DFT results

When scandium replacing tungsten in monoclinic tungsten trioxide (space group P21/c, No. 14) is calculated with HSE06 (remark: this charge state isn't settled), the d_NN(Sc–O) at q = 0 is 1.95 Å, the Sc off-site displacement, q = 0 is 0.42 Å, the d_NN(Sc–O) at q = -3 is 1.98 Å and the Sc off-site displacement, q = -3 is 0.06 Å.
When germanium replacing lanthanum in hexagonal lanthanum oxide (charge -3, atom: Ge with 2 O at 2.00 to 2.09 Å and 2 La at 3.15 to 3.24 Å, part of the defect) is calculated with PBEsol ΔSCF on r2SCAN geometries (remark: such values missed their lab check), the Ge 2p XPS chemical shift vs. Ge on the La site (q = +1) is -2.59 eV.